[transition-state theory on r2SCAN+rVV10] amorphous WO₃ with 4.1 OH/nm² (model of the native oxide on W), reaction [C4H9S]* + MoCl5 → Cl* + [C4H9S]MoCl4 at a full inhibitor layer of butanethiol (bound by BuSH + OH* → C4H9S* + H2O; 4.1 per nm²), less one molecule per cell,, 10 Pa gas pressure, 1.46 nm² cell (remark: not checked against measurements; from a constrained structure, not a true saddle; one patch of a glass that a learned potential made; with estimated vibrations): Arrhenius activation energy at 400 °C, relative to the adsorbed state = 1.45 eV, log10 of the prefactor of the reaction from the adsorbed state in s⁻¹ at 400 °C = 13.2, log10 of the first-order rate constant for reaction of the adsorbed species, in s⁻¹, at 400 °C = 2.4, log10 of the reaction probability at 400 °C = -5.6
[transition-state theory on r2SCAN+rVV10] amorphous silicon oxycarbide with 9% C and no H (modelled as Si42C10O64), reaction Si-C + HF → Si-F + H-C of one molecule with one Si-C bond, at one 1.97 Å bond picked for a low transition state, with the attacked Si bonded to 2 O and 2 C, and the leaving C to 4 Si at angles of 84°, 104° and 129° to the bond (remark: not checked against measurements; the glass is a bond-switching model; no tunnelling or back reaction): pre-exponential factor including the ZPE term at 900 °C (log10 of the value in s⁻¹) = 12.5
[PBEsol on rescaled r2SCAN geometries] hexagonal Pd₂Si [P6̄2m], O interstitial (Oᵢ), p(H₂O) = p(H₂) = 1 bar, assuming no compound formation (remark: not checked against measurements): base-10 logarithm of the solid solubility of oxygen at 100 °C in atoms per matrix atom = -33.4, base-10 logarithm of the solid solubility of oxygen at 400 °C in atoms per matrix atom = -19.2, base-10 logarithm of the solid solubility of oxygen at 800 °C in atoms per matrix atom = -12.4
[HSE06 on r2SCAN geometries] indium gallium oxide (amorphous, 3 In per 1 Ga), O atom (bonded to 3 In; 3.30 Å from the defect) at interstitial H (charge +1; as a hydroxyl; nearest metals Ga at 2.3 Å, In at 2.6 Å, In at 2.8 Å, In at 3.0 Å and In at 3.0 Å) (remark: such values missed their lab check; a learned potential made the glass): oxygen-17 quadrupolar coupling C_Q = 4.70 MHz
[transition-state theory on rev-vdW-DF2//r2SCAN+rVV10] bare amorphous HfO₂ surface, reaction [C2H6N]* + MoO2Cl2 → Cl* + [C2H6N]MoO2Cl at a full inhibitor layer of (dimethylamino)trimethylsilane (bound by SiMe3(NMe2) → SiC3H9* + C2H6N*; 0.8 per nm²), 10 Pa gas pressure, 1.19 nm² cell (remark: not checked against measurements; from a constrained structure, not a true saddle; in the adsorbed product the ligand only bridges to the surface; one patch of a glass that a learned potential made; with estimated vibrations): log10 of the reverse rate constant in s⁻¹ at 400 °C = 9.9
[PBEsol] B1-phase AlN with B occupying 12.5% and Y occupying 12.5% of cation sites, zero pressure, one Al₃₆B₆Y₆N₄₈ SQS (remark: the same calculation in r2SCAN+rVV10 missed its lab check): energy difference from the wurtzite phase, E − E_wurtzite = 234.1 meV per formula unit
[B2GP-PLYP-D3(BJ)//ωB97X-D3(BJ)] gas-phase dissociative ionization e⁻ + AlCl2(NMe2) → AlCl(NMe2) + Cl⁺ + 2 e⁻ (remark: not checked against measurements): 0 K thermochemical limit for the reaction = 17.93 eV
[scalar-relativistic r2SCAN] pair of neutral Ga and Re atoms in vacuum, lowest electronic state found, positive when Re carries the partial positive charge: dipole moment with the atoms 0.8 Å apart = 4.55 D, dipole moment with the atoms 0.9 Å apart = 4.30 D, dipole moment with the atoms 1 Å apart = 3.88 D, dipole moment with the atoms 1.1 Å apart = 3.38 D, dipole moment with the atoms 1.2 Å apart = 1.75 D, dipole moment with the atoms 1.3 Å apart = 1.71 D
[r2SCAN-D4//ωB97X-D3(BJ)] gaseous PhCOOH, name: benzoic acid (remark: this method's mean absolute error is over its lab check's limit): ionization energy without geometry relaxation = 9.36 eV, adiabatic electron affinity (EA_a) = 0.35 eV
[r2SCAN + T-matrix and Boltzmann transport] α-Al₂O₃ [R3̄c], Li interstitial (Liᵢ), charge state +1, free-carrier scattering neglected, directionally averaged (remark: this method missed its lab check on dopants that give free carriers; the defect's scattering is probably a little low): κ_L at 300 K with 1 × 10¹⁷ defects/cm³ = 39.5 W m-1 K-1, k_L (300 K, defect conc. 1e18 cm⁻³) = 39.5 W m-1 K-1, lattice thermal conductivity at 300 K for a defect concentration of 1 × 10¹⁹ cm⁻³ = 39.1 W m-1 K-1, κ_ph (T = 300 K, N_def = 1 × 10²⁰ cm⁻³) = 36.4 W m-1 K-1, κ_L at 300 K with 1 × 10²¹ defects/cm³ = 27.0 W m-1 K-1
[B3LYP-D4/C-PCM] the third transition state in the aqueous cleavage of the Si-N bond of Si(NH2)2F-NHSiH3 (a cluster model of silicon nitride) by H2F3⁻, 3 further explicit waters, etchant at 1 mol/L, associative path; at this point: Si-O forms: d(Si–N) for the bond to the leaving group = 1.732 Å, imaginary-mode frequency ν_i (magnitude) = 101 cm^-1, Si-O distance (forming bond) = 2.640 Å, entering group–reaction centre–leaving group angle = 83 degrees
[LDA] perovskite SrHfO₃ with 1 Ca substituting for Hf and 1 O vacancy per 8 formula units, most favorable arrangement found, cell and ions relaxed, space group P1, referred to pseudo-cubic axes a ≤ b ≤ c (remark: not checked against measurements; the cell is polar, so this may be a frozen ferroelectric's response; includes local shifts around the defects): ionic dipole moment per unit volume from formal charges = 4.7 μC/cm2
[r2SCAN+rVV10//rev-vdW-DF2] the reaction Ru(CH2CHCHCH2)* → Ru* + CH2CHCHCH2* on Ru(0001) (remark: the same calculation in rev-vdW-DF2 missed its lab check): barrier height from the adsorbed reactant to the transition state = 0.46 eV
[HSE06] wurtzite AlN, N self-interstitial (Nᵢ), charge +2, spin 1/2, about C1 symmetry, nucleus: Al with 4 N at 1.82 to 1.99 Å, 2.54 Å from the atom with the most spin (remark: the isotropic part lacks core polarization): ²⁷Al principal hyperfine constant A_ii (smallest in magnitude) = 26.0 MHz, intermediate-magnitude principal component of A(²⁷Al) = 26.5 MHz, largest-magnitude principal value of the ²⁷Al hyperfine tensor = 43.5 MHz
[HSE06 + Boltzmann transport with a constant relaxation time] CaNi12B6 [R-3m], r2SCAN structure (remark: the same calculation in r2SCAN missed its lab check on Hall coefficients for a constant mean free path): weak-field ordinary Hall coefficient at 295 K with the magnetic field along the a axis = 0.104 ×10⁻¹⁰ m³/C, low-field ordinary Hall coefficient R_H at 295 K for B ∥ c = 0.300 ×10⁻¹⁰ m³/C, direction-averaged ordinary low-field Hall coefficient R_H at 295 K (negative for electrons) = 0.170 ×10⁻¹⁰ m³/C
[r²SCAN] amorphous InGaZnO4 (cooled at 270 K/ps), O atom (bonded to 1 In, 1 Ga and 1 Zn; 2.57 Å from the defect) at interstitial H (charge -1; as a hydroxyl; nearest metals Ga at 2.4 Å, In at 2.6 Å, In at 2.6 Å, Zn at 3.0 Å and Ga at 3.2 Å) (remark: such values missed their lab check; a learned potential made the glass; it may ionize in a larger cell; metals trap two of the electrons, and in HSE06 such forms are almost never as stable as charge +1; includes a lasting rearrangement of the glass): oxygen-17 quadrupolar coupling C_Q = 5.01 MHz, quadrupolar asymmetry parameter η_Q = 0.46